rhombohedral ZnIn2S4 (R3m): theory against experiment

Lattice constant c: calculated: HSE06+D3 36.81 Å; PBE+D3(BJ) 36.5 Å; r2SCAN+D3(BJ) 36.63 Å | lab: 37.02 Å ((III)a layered polytype, 300 K); 37.1 Å (In2ZnS4 type, rhombohedral (hR7)); 36.95 Å (polytype III); 37.06 Å (polytype III)
Density: calculated: PBE+D3(BJ) 4.423 g/cm³; r2SCAN+rVV10 4.42 g/cm³; r2SCAN+D3(BJ) 4.429 g/cm³; DFT-r2SCAN 4.33 g/cm³; DFT-PBE 4.16 g/cm³; HSE06+D3 4.393 g/cm³; optB86b-vdW 4.36 g/cm³; r2SCANh 4.34 g/cm³; HSEsol 4.47 g/cm³ | lab: 4.38 g/cm³ ((III)a layered polytype); 4.42 g/cm³ ((III)a layered polytype)